- TeAsI in C2/m, Sb substitutional on As (Sb_As), 1 out of 12: MACE-MPA-0+D3(BJ) (machine-learned potential) substitution energy -0.35 eV
- Ag2Mg13 in P-1, In substitutional on Ag (In_Ag), 1 out of 6: HSE06 substitution energy 0.25 eV
- InBi3S6 in Cmc2_1, Se substitutional on S (Se_S) (site 1 of 4), 1 out of 24: SevenNet-l3i5 (machine-learned potential) substitution energy 0.07 eV
- PtPdCu6 in P4/mmm, Zn substituting for Pd, 1 in 4: HSE06 substitution energy 0.06 eV
- NaCl-type gallium telluride, N substitutional on Te (N_Te), 1 out of 16: PBEsol substitution energy 1.73 eV
- GaBa2Te4 in P2_1/m, Bi substitutional on Te (Bi_Te) (site 2 of 3), 1 out of 16: r²SCAN (remark: doubtful: the k-mesh, or the interpolation on it, may be too coarse) substitution energy 2.31 eV
- Al3Pt5 in Pbam, Au substitutional on Pt (Au_Pt) (next to 5 Al and 7 Pt), 1 out of 20: optB86b-vdW (remark: doubtful: it includes the strain energy of another functional's geometry) substitution energy 1.04 eV
- Sn2Ge2STe3 in R3m, In substitutional on Sn (In_Sn) (3-fold site), 1 out of 8: PBEsol substitution energy 0.07 eV
- ZnK3F6 in P-1, O substitutional on F (O_F) (site 1 of 3), 1 out of 18: PBEsol substitution energy 2.09 eV
- spinel germanium nitride, Na substitutional on Ge (Na_Ge) (6-fold site), 1 out of 12: HSE06 (remark: doubtful: it includes the strain energy of another functional's geometry) substitution energy 6.28 eV
- Sn7Ti10 in P-31m, Mo substitutional on Ti (Mo_Ti) (14-fold site), 1 out of 20: PBEsol substitution energy 0.72 eV
- ZrTi2SnS8 in P3m1, As substituting for S (site 2 of 8), 1 in 24: rVV10 substitution energy 2.76 eV
- Sb2Se2Te in R3m, Ta substitutional on Sb (Ta_Sb) (next to 6 Se), 1 out of 14: optB86b-vdW (remark: doubtful: it includes the strain energy of another functional's geometry) substitution energy 0.01 eV
- Sc5GeS5 in C2/m, N substituting for S (site 2 of 3), 1 in 20: r²SCAN substitution energy 1.54 eV
- In2LaMg6 in P4/mmm, Ga substitutional on In (Ga_In), 1 out of 8: BLYP substitution energy -0.30 eV
- CuPt6Sb in Fm-3m, Bi substitutional on Sb (Bi_Sb), 1 out of 4: PET-MAD-S 1.6 (machine-learned potential) substitution energy 0.74 eV
- Mo3TiS2Se6 in Cm, N substitutional on S (N_S) (next to 3 Mo), 1 out of 4: LDA (remark: doubtful: it includes the strain energy of another functional's geometry) substitution energy 1.18 eV
- Zn3Hg2S4Se in Cm, Sb substitutional on S (Sb_S) (site 3 of 4), 1 out of 20: LDA (remark: doubtful: it includes the strain energy of another functional's geometry) substitution energy 2.48 eV
- HgCd2MgTe4 in Amm2, Ga substitutional on Cd (Ga_Cd), 1 out of 8: r²SCAN+SOC (remark: doubtful: it includes the strain energy of another functional's geometry) substitution energy 1.16 eV
- AlLa2Mg in P4/mmm, Si substitutional on Al (Si_Al), 1 out of 8: r²SCAN substitution energy -0.36 eV
- β-diniobium carbide, Mn substitutional on Nb (Mn_Nb), 1 out of 18: r²SCAN substitution energy 1.37 eV
- CrCo2Ga in Fm-3m, Mo substituting for Cr, 1 in 8: LDA (remark: doubtful: it includes the strain energy of another functional's geometry) substitution energy -0.02 eV
- palladium diselenide in Pa-3, Lu substitutional on Pd (Lu_Pd), 1 out of 8: MS0 substitution energy -2.57 eV
- half-Heusler ZrNiGe in F-43m, B substituting for Ge, 1 in 8: r²SCAN-L (remark: doubtful: it includes the strain energy of another functional's geometry) substitution energy 2.89 eV
- AlCu4Y2Ge3 in C222, Sb substitutional on Ge (Sb_Ge) (5-fold site), 1 out of 9: HSE06 substitution energy -0.05 eV
- Mo2W3Ta3 in Amm2, vanadium substitutional on Ta (next to 2 Mo, 2 Ta and 4 W), 1 out of 12: r²SCAN substitution energy 0.12 eV
- strontium orthostannate in P4_2/ncm, Pb substitutional on Sn (Pb_Sn), 1 out of 4: r²SCAN+rVV10 substitution energy 3.13 eV
- tantalum disilicide in P3_212, Au substitutional on Si (Au_Si), 1 out of 18: r²SCAN substitution energy 1.52 eV
- 2H-niobium disulfide, Ge substitutional on Nb (Ge_Nb), 1 out of 8: rVV10 substitution energy 4.12 eV
- TlKRb2Br4 in P2/m, Cl substitutional on Br (Cl_Br) (next to 2 K, 3 Rb and 1 Tl), 1 out of 16: TM (remark: doubtful: it includes the strain energy of another functional's geometry) substitution energy -0.21 eV
- Al4ScY in F-43m, Zr substitutional on Sc (Zr_Sc), 1 out of 8: vdW-DF3-opt1 (remark: doubtful: it includes the strain energy of another functional's geometry) substitution energy -0.12 eV
- Heusler AlCo2Ti, Sc substitutional on Ti (Sc_Ti), 1 out of 8: PBEsol substitution energy 0.39 eV